The (001) facet of B1 YN (thickness t = 9.7 Å) was studied in DFT-PBEsol, where its CBM depth below vacuum equals 3.07 eV.
The (11-20) facet of Ni2H [R-3m] (thickness t = 3.8 Å) was studied in DFT-PBE, where its slab thickness between the outermost nuclei equals 2.538 Å and its minimum nearest-neighbour distance equals 1.774 Å.
An atomically thin sheet of NbSSe [R3m] (2 ML) was studied in optB88-vdW (remark: doubtful), where its WF equals 5.89 eV.
Within DFT-PBE, Ta3WSi2 [C2] is found to have a unit-cell edge length a of 7.956 Å, a lattice parameter b of 6.128 Å, a unit-cell edge length c of 7.947 Å and a ∠(a, c) of the conventional cell of 100.9 deg.